Simulation summary

Task: estimate the DFT-PBEsol result for ordered Sn₀.₅Ge₀.₂₅Si₀.₂₅ (R3m, #160) (+3.6% (0001) biaxial strain).
Answer: volume per atom 29.7 Å^3/atom

Q: What does r2SCAN+D3(BJ) give for Ag3AlGa2S3Se3 (Cm)?
A: The ΔE_f is -0.30 eV atom⁻¹.

Q: What does PET-OMat-S (machine-learned potential) give for Ge3Hf3N8 (P-6)?
A: The compression modulus is 140 GPa.

Q: What does PET-MAD-S 1.6 (machine-learned potential) give for Au₂PdIn (P4/mmm, #123) (-3% (001) biaxial strain)?
A: The volume per atom is 17.1 Å^3/atom.

Q: What does DFT-PBE give for HgGaSeTe (C2, #5)?
A: The volume per atom is 39.1 Å^3/atom.

Q: What does PET-OMAD-S (machine-learned potential) give for Ti2CuAl (P4/mmm) (-0.5% biaxial strain in the (001) plane)?
A: The ΔE vs. the undeformed cell is 0.223 meV per atom and the mean in-plane stress σ_∥ (positive = tensile) is -0.503 GPa.

Task: estimate the DFT-PBE result for orthorhombic ZnSiN₂ (Pna2₁, #33) (+1.5% strain applied along the [100] axis).
Answer: effective mass of electrons 0.32 m0

Task: estimate the AM05 result for CuAu-ordered InGaSb2 (P-4m2) (remark: doubtful: the k-mesh, or the interpolation on it, may be too coarse).
Answer: Voigt–Reuss–Hill shear modulus 23.16 GPa, aggregate Young's modulus Y (VRH) 59.11 GPa, elastic stiffness coefficient c11 75.48 GPa, elastic stiffness coefficient c12 23.93 GPa, VRH Poisson's ratio 0.276 and H_V (empirical estimate) 3.497 GPa

Q: What does DFT-PBE give for Ti₄C₃N (R-3m, #166) (-0.75% (0001) biaxial strain)?
A: The DOS near E_F (about ±0.2 eV) is 0.214 states/eV per atom, the ΔE vs. the undeformed cell is 2.189 meV per atom and the mean in-plane stress σ_∥ (positive = tensile) is -4.480 GPa.

Task: estimate the DFT-PBEsol result for SiGe5 (I-4m2) (at 4.5 GPa) (remark: without LO-TO splitting).
Answer: highest optical phonon frequency at Γ 415 cm⁻¹

Q: What does r2SCAN0 give for ordered Hf₀.₅Ti₀.₅O₂ (I4₁/amd, #141)?
A: The calculated lowest direct band-gap energy E_dir is 6.420 eV.

Q: What does PBE+D3(BJ) give for ZrPtS₄ (P2/m, #10) (-1.2% strain applied along the [010] axis)?
A: The a-axis lattice constant is 5.650 Å, the lattice constant b is 3.564 Å, the c-axis length is 5.843 Å, the density is 5.856 g/cm3, the mean NN distance is 2.447 Å and the shortest S–X distance (X in the first shell) is 2.414 Å.

Task: estimate the MACE-MPA-0 (machine-learned potential) result for HfZr2TiSi4 (Pm).
Answer: ΔE_f -0.86 eV atom⁻¹

Task: estimate the DFT (LDA) result for TiNiCu (I4mm) (+2% uniaxial strain along [110], other dimensions held).
Answer: DOS near E_F (about ±0.2 eV) 0.483 states/eV per atom, mean carrier speed at the Fermi energy 3.514 10⁵ m/s, ΔE vs. the undeformed cell 5.006 meV per atom and σ (uniaxial, tension positive) 6.699 GPa

Task: estimate the DFT-r2SCAN result for CsBaBr₃ (Pnma, #62) (same cell size and shape as CsPbBr₃).
Answer: m_h* (harmonic average over directions) 2.578 m0

Q: What does CHGNet 0.3.0 (machine-learned potential) give for W₄GaAlC₂ (P-6m2, #187) (-0.5% strain applied along the [0001] axis)?
A: The volume per atom is 13.4 Å^3/atom.